Calculated properties

r2SCAN predicts that zinc-blende GeSi (remark: doubtful: it includes the strain energy of another functional's geometry) has an energy relative to the P63mc structure of -15.22 meV/atom.
GFN1-xTB (tight binding) predicts that rock-salt silicon carbide has an energy relative to the P63mc structure of 821.0 meV/atom.